DFT results

crystal & case & theory & result \\
\hline
elementary step CH3C(CH2)N* → CH2C(CH2)N* + H* at the Ni/Si-terminated (111) surface of NiSi & - & rev-vdW-DF2 & C-H bond length in the transition state (breaking bond) 1.78 Å; imaginary frequency of the transition state (magnitude, rigid slab) 343 cm-1; transition-state net Bader charge of the adsorbate -1.91 e; zero-point energy contribution to the forward activation barrier -0.17 eV \\
reaction Rh(chd)* + O* → Rh(cyclo[CH2CHCHCHCHCH])* + OH* on Rh(111) & chd: 1,3-cyclohexadiene & rev-vdW-DF2 & C-H bond length in the transition state (breaking bond) 1.40 Å; H-O separation at the saddle point for the nascent bond 1.20 Å; imaginary frequency of the transition state (magnitude, rigid slab) 1356 cm-1; transition-state net Bader charge of the adsorbate -0.36 e; zero-point energy contribution to the forward activation barrier -0.18 eV \\